Calculated properties

Within r2SCAN+rVV10, monoclinic Cs3Sr2PaTe6 (space group C2/m) is found to have an average Bader volume of Cs of 41.2 Å^3, an average Bader volume of Sr of 21.0 Å^3, an average Bader volume of Pa of 22.4 Å^3 and an average Bader volume of Te of 53.1 Å^3.

Within DFT (r2SCAN), monoclinic AlP3O9 (space group Cc) is found to have an average Bader volume of Al of 3.2 Å^3, an average Bader volume of P of 2.8 Å^3 and an average Bader volume of O of 15.4 Å^3.

trigonal CaPdCl6 (space group P-31c) was studied in r2SCAN+rVV10, where its average Bader volume of Ca equals 13.1 Å^3, its average Bader volume of Pd equals 12.7 Å^3 and its average Bader volume of Cl equals 30.1 Å^3.

Within DFT (r2SCAN), orthorhombic K2CdF4 (space group Pbam) is found to have an average Bader volume of K of 18.7 Å^3, an average Bader volume of Cd of 15.1 Å^3 and an average Bader volume of F of 16.2 Å^3.

La2NiGe (space group Pnma) was studied in DFT (r2SCAN), where its average Bader volume of La equals 25.1 Å^3, its average Bader volume of Ni equals 18.4 Å^3 and its average Bader volume of Ge equals 32.7 Å^3.

MgCrP2O7 (space group C2) was studied in r2SCAN+U, where its average Bader volume of Mg equals 4.7 Å^3, its average Bader volume of Cr equals 11.3 Å^3, its average Bader volume of P equals 2.7 Å^3 and its average Bader volume of O equals 14.2 Å^3.

Within r2SCAN+rVV10, tetragonal Fr4Ca3Br10 (space group I4/mmm) is found to have an average Bader volume of Fr of 45.1 Å^3, an average Bader volume of Ca of 13.2 Å^3 and an average Bader volume of Br of 41.8 Å^3.

trigonal Li2HfBr6 (space group P-31c) was studied in r2SCAN+rVV10, where its average Bader volume of Li equals 3.8 Å^3, its average Bader volume of Hf equals 12.4 Å^3 and its average Bader volume of Br equals 36.2 Å^3.